Calculated properties

Compound  Case  Functional  Remark  Bond strength (BDE, 0 K) [eV]
reaction SeO₂Br(g) → SeOBr(g) + O(g)  -  CCSD(T)//ωB97X-D3(BJ)  not checked against measurements  2.50
reaction MoF₂(g) → MoF(g) + F(g)  -  PBE0-D3(BJ)//ωB97X-D3(BJ)  not checked against measurements  5.12
the gas-phase dissociation P(SiH3)2 → P(SiH3) + SiH3  -  PBE0-D3(BJ)//ωB97X-D3(BJ)  not checked against measurements  2.90
the gas-phase dissociation (SiMeCl2)2 → CH3SiCl2SiCl2CH2 + H  parent molecule: 1,1,2,2-tetrachloro-1,2-dimethyldisilane  ωB97M-V//ωB97X-D3(BJ)  not checked against measurements  4.34
reaction Ta(O)H(g) → TaH(g) + O(g)  -  ωB97M-V//ωB97X-D3(BJ)  not checked against measurements; includes a large, rough spin-orbit shift; a ground state's spin is unsure  7.80
gas-phase dissociation IrCp(C2Me2)(CO) → Ir(C2Me2)(CO) + Cp  C2Me2: 2-butyne  r²SCAN-D4//ωB97X-D3(BJ)  not checked against measurements  3.55
reaction C₂F₅Br(g) → CF₂BrCF₂(g) + F(g)  parent molecule: bromopentafluoroethane  PBE0-D3(BJ)//ωB97X-D3(BJ)  not checked against measurements  5.08
reaction OsO₃F₂(g) → OsO₂F₂(g) + O(g)  -  PBE0-D3(BJ)//ωB97X-D3(BJ)  not checked against measurements  3.42
reaction SiHFBr₂(g) → SiFBr₂(g) + H(g)  -  B2GP-PLYP-D3(BJ)//ωB97X-D3(BJ)  not checked against measurements  3.79
the gas-phase dissociation SiCl2(C2H4) → SiCl(C2H4) + Cl  -  B2GP-PLYP-D3(BJ)//ωB97X-D3(BJ)  not checked against measurements  4.51
reaction (SiH₃)₂O(g) → SiH₂(OSiH₃)(g) + H(g)  -  r²SCAN-D4//ωB97X-D3(BJ)  not checked against measurements  3.75
gas-phase dissociation TeH(NHMe) → TeH + NHMe  -  r²SCAN-D4//ωB97X-D3(BJ)  not checked against measurements  1.69
reaction FeH(CO)(g) → Fe(CO)(g) + H(g)  -  B2GP-PLYP-D3(BJ)//ωB97X-D3(BJ)  not checked against measurements; spin-contaminated; a ground state's spin is unsure  3.14
gas-phase dissociation SiMe2(NH2) → SiMe2 + NH2  -  r²SCAN-D4//ωB97X-D3(BJ)  not checked against measurements  3.59
gas-phase dissociation HfCl4(SMe2) → HfCl3(SMe2) + Cl  -  ωB97M-V//ωB97X-D3(BJ)  not checked against measurements  5.14
GaCl₂(NH₂) → GaCl₂ + NH₂ (gas phase)  -  ωB97M-V//ωB97X-D3(BJ)  not checked against measurements  3.67
the gas-phase dissociation Zr(SMe)4 → Zr(SMe)3 + SMe  -  B2GP-PLYP-D3(BJ)//ωB97X-D3(BJ)  not checked against measurements  3.82
reaction AsOF₃(g) → AsOF₂(g) + F(g)  -  PBE0-D3(BJ)//ωB97X-D3(BJ)  not checked against measurements  4.14
gas-phase dissociation Ni(CO)3(py) → Ni(CO)2(py) + CO  py: pyridine  PBE0-D3(BJ)//ωB97X-D3(BJ)  not checked against measurements  1.10
the gas-phase dissociation SnOCl → SnCl + O  -  PBE0-D3(BJ)//ωB97X-D3(BJ)  not checked against measurements  3.35
gas-phase dissociation SiMe2(OSiH3) → SiMe2 + SiH3O  -  r²SCAN-D4//ωB97X-D3(BJ)  not checked against measurements  4.66
the gas-phase dissociation SbClBr → SbBr + Cl  -  ωB97M-V//ωB97X-D3(BJ)  not checked against measurements  3.19
GaH₃(OH₂) → GaH₃ + H₂O (gas phase)  -  CCSD(T)//ωB97X-D3(BJ)  not checked against measurements  0.46
the gas-phase dissociation MoCl4(OEt) → MoCl4 + OEt  -  PBE0-D3(BJ)//ωB97X-D3(BJ)  not checked against measurements; a structure keeps a stray imaginary mode  2.16
reaction SiH₂(CF₃)(g) → SiH(CF₃)(g) + H(g)  -  PBE0-D3(BJ)//ωB97X-D3(BJ)  not checked against measurements  2.93
gas-phase dissociation AlH(tBu) → AlH + tBu  -  CCSD(T)//ωB97X-D3(BJ)  not checked against measurements  1.41
reaction TaCl₂I(g) → TaCl₂(g) + I(g)  -  ωB97M-V//ωB97X-D3(BJ)  not checked against measurements; a ground state's spin is unsure  3.28
gas-phase dissociation GaMe2(OH2) → GaMe2 + H2O  -  r²SCAN-D4//ωB97X-D3(BJ)  not checked against measurements  0.33
gas-phase dissociation Zr(vinyl)Cl3 → ZrCl3 + C2H3  -  CCSD(T)//ωB97X-D3(BJ)  not checked against measurements  3.40
gas-phase dissociation ZnEt(NMe2) → Zn(NMe2) + C2H5  -  r²SCAN-D4//ωB97X-D3(BJ)  not checked against measurements  2.73
gas-phase dissociation Ru(CO)3(py) → Ru(CO)3 + pyridine  py: pyridine  ωB97M-V//ωB97X-D3(BJ)  not checked against measurements  1.53
GaH(OH₂) → GaH + H₂O (gas phase)  -  r²SCAN-D4//ωB97X-D3(BJ)  not checked against measurements  0.31